Task: estimate the RPBE at r²SCAN's lattice result for the Hᵢ defect in α-SnO (+1 charge state, slightly distorted from Cs to C1 symmetry) (remark: the structure may be metastable in r2SCAN).
Answer: bond length r(H–O) in the defect centre 0.992 Å

Q: What does RPBE//rev-vdW-DF2 give for H loss from SiH₃Cl* to give SiH₂Cl* and H* on the Si-terminated (112) facet of tetragonal-phase MoSi₂ already carrying 6.5 Br adatoms per nm² (lateral cell area: 1.24 nm²) (remark: the layer has a lower arrangement that the search missed; the barrier may be too high, as the path starts above the reactants' lowest state; the surface itself rearranges; the layer rearranges into a higher form than its reference, and a lower one may exist; it binds differently on the clean surface)?
A: The transition-state destabilisation relative to the clean surface, both energies referenced to the gas (positive = less stable) is 1.50 eV.

Q: What does RPBE on r²SCAN geometries give for Zr-site B in amorphous Cu₅₀Zr₅₀ (mean value over the sites sampled) (remark: not checked against measurements; a learned potential made the glass; only 1 site gave a value)?
A: The E_sub with μ_B and μ_Zr set to the bulk elements is 0.99 eV.

Q: What does PBE0-D3(BJ)/SMD//B3LYP-D4 give for the reaction SiF₃(N(CH₃)(SiH₃)) + HF = SiH₃(NHCH₃) + SiF₄ (aqueous, as written) (solutes in molecular (undissociated) form, 1 M in pure water, implicit solvation only) (remark: checked against only a few measurements; the continuum hydrates HF too weakly)?
A: The free energy of reaction ΔGr (T = 25 °C) is -44.9 kJ/mol.

Q: What does r²SCAN+rVV10 give for a freestanding HfO₂ membrane with (001) faces and 6 cation layers, derived from the tetragonal P42/nmc polymorph (indexed in a 3.6 × 3.6 × 5.2 Å basis, double-sided H₂O adsorption, 4 per side per 25 Å² cell) (remark: not checked against measurements; it may have no barrier to the lower form; only metastable)?
A: The average metal–oxygen bond distance for surface O bonded to 2 cations is 2.02 Å, the ⟨q_Bader⟩ of surface O_2c is -1.27 e, the average metal–oxygen bond distance for surface O bonded to 4 cations is 2.21 Å, the ⟨q_Bader⟩ of surface O_4c is -1.33 e, the mean metal–ligand bond length of surface OH species attached to 2 metal centres is 2.23 Å and the average Bader charge of surface OH bonded to 2 cations is -0.69 e.

Task: estimate the transition-state theory on rev-vdW-DF2 with r²SCAN+rVV10's prefactor result for a single Cu adatom on monolayer WS₂ (remark: the same calculation in r2SCAN+rVV10 missed its lab check on barriers).
Answer: adatom hop rate per path along the easy diffusion direction at 25 °C 9.3e+09 s⁻¹, adatom hop rate per path along the easy diffusion direction at 100 °C 3.2e+10 s⁻¹ and adatom hop rate per path along the easy diffusion direction at 250 °C 1.3e+11 s⁻¹

Task: estimate the r²SCAN on r²SCAN+rVV10 geometries result for a free-standing (100) slab of polar orthorhombic (Pca21) ZrO₂ with 6 cation layers (P ∥ c, 1 × (O → 2 Cl) per face, 26 Å² cell) (remark: not checked against measurements; the bare film is only metastable).
Answer: oxygen-to-chlorine substitution energy of the bare film per O replaced by 2 Cl (reactant HCl, byproduct H₂O, negative if favorable) -0.858 eV

Q: What does HSE06 give for the Nb_Mo+O_Se complex, two substituents on neighbouring sites, in isolated free-standing monolayer 2H-MoSe₂ (remark: not checked against measurements)?
A: The formation energy when neutral (from bcc Nb, O2 gas, bcc Mo and solid Se) is -2.00 eV.